Simulation summary

We ran derived from perturbation theory for the dielectric response (r2SCAN) on ScTeCl (space group C2/m) and found that its largest principal refractive index is 2.79 and its largest principal Born charge of Sc is 4.27 e.